Simulation summary

| Crystal | Symmetry | System | Functional | Remark | Result |
|---|---|---|---|---|---|
| Zr5Sb3N | P63/mcm | (10-10) surface | RPBE | on (10−10), nearest to Zr | DFT-RPBE H2 dissociation barrier starting from the gas-phase molecule 0.07 eV; H2 dissociation TS energy (RPBE) 0.07 eV |
| CaZn3Ga | I4mm | (112) surface | RPBE | on the Ga side of (112), next to Ca, Ga and Zn | DFT-RPBE H2 dissociation barrier starting from the gas-phase molecule 0.81 eV; H2 dissociation TS energy (RPBE) 0.81 eV; E_ads(dissociated H2, adjacent fragments, RPBE) -0.02 eV |
| YPd5Te | P4/mmm, #123 | (001) surface | RPBE | on (001), next to Pd | DFT-RPBE H2 dissociation barrier starting from the gas-phase molecule 0.67 eV; H2 dissociation TS energy (RPBE) 0.67 eV; E_ads(dissociated H2, adjacent fragments, RPBE) 0.39 eV |
| Ni3Pt4Sn | I4/mmm, #139 | (001) surface | RPBE | on (001), next to Ni and Pt | DFT-RPBE H2 dissociation barrier starting from the gas-phase molecule 0.28 eV; activation barrier E_a for H2(ads) dissociation calculated with the RPBE functional 0.36 eV; H2 dissociation TS energy (RPBE) 0.28 eV; E_ads(dissociated H2, adjacent fragments, RPBE) 0.07 eV |
| Sc5Rh4Si10 | P4/mbm | (110) surface | RPBE | on (110), with the saddle 0.01 eV below the gas | DFT-RPBE H2 dissociation barrier starting from the gas-phase molecule 0.00 eV |
| In3PTe3 | Pmn21 | (110) surface | RPBE | on (110), next to In and Te | DFT-RPBE H2 dissociation barrier starting from the gas-phase molecule 0.791 eV; H2 dissociation TS energy (RPBE) 0.79 eV; E_ads(dissociated H2, adjacent fragments, RPBE) 0.62 eV |
| SrMg2Pt | Cmcm | (010) surface | RPBE | on (010), next to Mg and Sr | DFT-RPBE H2 dissociation barrier starting from the gas-phase molecule 0.62 eV; H2 dissociation TS energy (RPBE) 0.62 eV; E_ads(dissociated H2, adjacent fragments, RPBE) -0.70 eV |
| CuBeGaSe3 | Cm, #8 | (010) surface | RPBE | on (010), nearest to Ga and Se | DFT-RPBE H2 dissociation barrier starting from the gas-phase molecule 0.93 eV; H2 dissociation TS energy (RPBE) 0.93 eV; E_ads(dissociated H2, adjacent fragments, RPBE) 0.44 eV |
| zinc-blende GaAs | F-43m | (110) surface | RPBE | on (110), next to As and Ga | DFT-RPBE H2 dissociation barrier starting from the gas-phase molecule 1.114 eV; H2 dissociation TS energy (RPBE) 1.11 eV; E_ads(dissociated H2, adjacent fragments, RPBE) 0.17 eV |
| Ca3Cu2Al7 | R-3m | (0001) surface | RPBE | on (0001), next to Al and Ca | DFT-RPBE H2 dissociation barrier starting from the gas-phase molecule 0.70 eV; H2 dissociation TS energy (RPBE) 0.70 eV; E_ads(dissociated H2, adjacent fragments, RPBE) -0.17 eV |
| Y6SnS4 | Cmcm, #63 | (130) surface | RPBE | on (130), next to Y | DFT-RPBE H2 dissociation barrier starting from the gas-phase molecule 0.11 eV; H2 dissociation TS energy (RPBE) 0.11 eV; E_ads(dissociated H2, adjacent fragments, RPBE) -0.79 eV |
| SrPdBi2 | P4/nmm | (101) surface | RPBE | on (101), next to Pd | DFT-RPBE H2 dissociation barrier starting from the gas-phase molecule 0.73 eV; H2 dissociation TS energy (RPBE) 0.73 eV |
| Y4C7 | P21/c, #14 | (10-2) surface | RPBE | on (10−2), next to C and Y | DFT-RPBE H2 dissociation barrier starting from the gas-phase molecule 0.37 eV; H2 dissociation TS energy (RPBE) 0.37 eV; E_ads(dissociated H2, adjacent fragments, RPBE) -0.42 eV |
| hexagonal Fe3Sn | - | (10-10) surface | RPBE | on (10−10), next to Fe | DFT-RPBE H2 dissociation barrier starting from the gas-phase molecule 0.23 eV; H2 dissociation TS energy (RPBE) 0.23 eV; E_ads(dissociated H2, adjacent fragments, RPBE) -0.87 eV |
| Nd3ZnN | Pm-3m | (100) surface | RPBE | on the Nd2N side of (100), next to Nd | DFT-RPBE H2 dissociation barrier starting from the gas-phase molecule 0.186 eV; activation barrier E_a for H2(ads) dissociation calculated with the RPBE functional 0.28 eV; H2 dissociation TS energy (RPBE) 0.19 eV; E_ads(dissociated H2, adjacent fragments, RPBE) -0.90 eV |
| LaIr4B4 | P42/n, #86 | (100) surface | RPBE | on (100), nearest to Ir | DFT-RPBE H2 dissociation barrier starting from the gas-phase molecule 0.25 eV; H2 dissociation TS energy (RPBE) 0.25 eV |